When the aqueous oxidation of the Si-Si bond of SiF3-SiH2PH2 (a cluster model of phosphorus-doped silicon) by H2O2 (explicit solvation by 3 extra waters, 1 molar etchant, oxidation in more than one elementary step) is calculated with ωB97M-V/SMD//B3LYP-D4 (remark: this method missed its lab check), the electronic energy of the reactant complex relative to the separated reactants is -31.1 kJ/mol, the electronic energy of the first transition state relative to the separated reactants (Si-O forms) is -23.8 kJ/mol, the electronic energy of the first intermediate relative to the separated reactants (adduct) is -25.5 kJ/mol, the electronic energy of the second transition state relative to the separated reactants (H transfer) is -18.4 kJ/mol, the electronic energy of the second intermediate relative to the separated reactants (adduct) is -23.9 kJ/mol and the electronic energy of the third transition state relative to the separated reactants (Si-O forms, Si-Si breaks, O-O breaks and H transfer) is 5.1 kJ/mol.
When the aqueous cleavage of the Ge-F bond of Ge(OH)3-F by F⁻ (1 M etchant, 3 more waters treated explicitly, associative channel) is calculated with ωB97M-V/SMD//B3LYP-D4 (remark: this method missed its lab check), the electronic energy of the reactant complex relative to the separated reactants is -65.6 kJ/mol, the electronic energy of the first transition state relative to the separated reactants (Ge-F forms) is -57.5 kJ/mol, the electronic energy of the intermediate relative to the separated reactants (adduct) is -101.3 kJ/mol, the electronic energy of the second transition state relative to the separated reactants (Ge-F breaks) is -59.4 kJ/mol and the electronic energy of the product complex relative to the separated reactants is -65.3 kJ/mol.
We ran ωB97M-V/SMD//B3LYP-D4 on aqueous-phase rupture of the Si–O linkage by the HF/H<sub>3</sub>O⁺ pair in tin silicate modeled as the cluster SiF<sub>3</sub>-OSn(OH)<sub>3</sub> (1 M pre-complexed etchant, +3 explicit H2O, associative route) (remark: this method missed its lab check; includes the metal's uptake of water; the metal may hold too few waters; forms with a further bridge, which can be much lower, were left out) and found that its electronic energy of the reactant complex relative to the separated reactants is -141.9 kJ/mol, its electronic energy of the first transition state relative to the separated reactants (Si-F forms and H transfer) is -123.2 kJ/mol, its electronic energy of the first intermediate relative to the separated reactants (adduct) is -159.6 kJ/mol, its electronic energy of the second transition state relative to the separated reactants (H transfer) is -133.3 kJ/mol, its electronic energy of the second intermediate relative to the separated reactants (adduct) is -146.4 kJ/mol and its electronic energy of the third transition state relative to the separated reactants (Si-O forms) is -134.5 kJ/mol.
We ran ωB97M-V/SMD//B3LYP-D4 on rupture of the Ga-N linkage in the Ga(OH)F(H<sub>2</sub>O)-NHGa(OH)<sub>2</sub>(H<sub>2</sub>O) cluster (a model of GaN) by H<sub>2</sub>O<sub>2</sub> with its O-O bond intact, in water (plus 3 explicit H2O, etchant conc. 1 M, route beginning with attachment of the incoming group to the metal) (remark: this method missed its lab check; includes the metal's uptake of water; the metal may hold too few waters; forms with a further bridge, which can be much lower, were left out) and found that its electronic energy of the reactant complex relative to the separated reactants is -85.2 kJ/mol, its electronic energy of the first transition state relative to the separated reactants (Ga-O forms and H transfer) is -31.7 kJ/mol, its electronic energy of the intermediate relative to the separated reactants (with the bond whole and a new group other than water on the metal) is -70.1 kJ/mol, its electronic energy of the second transition state relative to the separated reactants (Ga-N breaks) is -17.5 kJ/mol and its electronic energy of the product complex relative to the separated reactants is -77.1 kJ/mol.